At the SCAN level, Li2CaNb2O7 [#139] shows an E_form of -2.84 eV per atom.

According to HSE06, Pt2CuAl4 [#139] has a cell volume per atom of 15.0 Å^3/atom.

At the r2SCAN level, Ta2Co2AlAs [#40] shows an E_form of -0.46 eV per atom.

According to PBEsol, CuPN2 [I-42d] (+0.8% biaxial strain in the (100) plane) has an E_strain of 0.973 meV/atom and an average in-plane normal stress (+ tensile, − compressive) of 2.530 GPa.

At the HSE06 level, C54 TiSi2 [Fddd] (+2.25% shear strain between [100] and [001]) shows a calculated energy gap of 0.00 eV. Experimentally, unstrained TiSi2 (face-centred orthorhombic, Fddd) has a band gap of 0 eV (a metal, no gap).

According to HSE06, ZnPtF6 [#148] has a directional harmonic mean hole mass ⟨1/m_h*⟩⁻¹ of 3.143 m0.

According to LDA, CuIn3P2Te2 [#115] has a Voigt–Reuss–Hill shear modulus of 26.11 GPa, an E_Hill of 68.88 GPa, an elastic constant C11 of 103.8 GPa, an elastic constant C12 of 35.28 GPa, an elastic constant C13 of 51.78 GPa and an elastic constant C33 of 86.26 GPa.

According to r2SCAN, Pt4Cu3Ag2 [Imm2] has an electronic DOS in a window of about ±0.2 eV centered on the Fermi energy of 0.665 states/eV per atom.

According to r2SCAN, Ta2MoO8 [#35] has a directional harmonic mean hole mass ⟨1/m_h*⟩⁻¹ of 2.374 m0.

According to r2SCAN, Sr5Bi2OTe [P4/mmm] (at 4.5 GPa) has an electron band mass of 0.22 m0.

According to PET-OMat-S (machine-learned potential), Co4Pd3 [I4/mmm] has a lowest Γ-point phonon frequency excluding acoustic modes (imaginary reported as negative) of 77.38 1/cm.

At the HSE06 level, Sr2Ir [#225] shows a calculated energy gap of 0.00 eV.

At the PBEsol level, TiNbSi4 [#12] shows a cell volume per atom of 14.3 Å^3/atom.

At the HSE06 level, trinickel silicide [#225] shows an electronic DOS in a window of about ±0.2 eV centered on the Fermi energy of 0.429 states/eV per atom and an average electron speed at the Fermi level of 7.181 10⁵ m/s.

At the mBEEF level, Ir3Pd2Cu [P-3m1] (at 3 GPa) shows a cell volume per atom of 13.4 Å^3/atom.

At the r2SCAN level, Pb4AtI7 [#8] shows an electron band mass of 0.34 m0.

At the LDA level, Au6InSn [#65] shows a cell volume per atom of 18.0 Å^3/atom.

According to EAM (force field), MoFe2Pt [#119] has an elastic constant C11 of 152.4 GPa, an elastic constant C12 of 175.1 GPa, an elastic constant C13 of 168.3 GPa, an elastic constant C33 of 208.2 GPa and an elastic constant C44 of 85.83 GPa.

At the r2SCAN level, Li6TaBiO8 [Fmm2] (-3% uniaxial strain along [010]) shows an E_strain of 4.278 meV/atom and a uniaxial stress (+ tensile, − compressive) of -4.803 GPa.

At the TASK level, InS [Pnnm] (remark: doubtful) shows an imaginary refractive index (589 nm) of 0.000.

At the PBEsol level, Ni2In-type MnFeGe [#194] (+1% uniaxial deformation along [1-100]) shows a cell volume per atom of 11.8 Å^3/atom.

According to PBEsol, Zn2Cd3SSe4 [#44] (remark: doubtful) has a relative permittivity ε_r (electronic contribution, averaged over directions) of 7.639 and a n_avg (long-wavelength limit, mean over directions) of 2.764.

At the HSE06 level, anti-ThCr2Si2-type Gd2BiO2 (-2% (001) biaxial strain) shows an electronic DOS in a window of about ±0.2 eV centered on the Fermi energy of 0.101 states/eV per atom, a spin polarisation in the vicinity of the Fermi level of -1.32 %, a highest spin magnetic moment among all atomic sites of 6.926 μB, an E_strain of 9.695 meV/atom and an average in-plane normal stress (+ tensile, − compressive) of -3.854 GPa.

According to r2SCAN, NbTa2W8 [#12] has an average distance from the Nb site to its 8 nearest neighbors of 2.779 Å.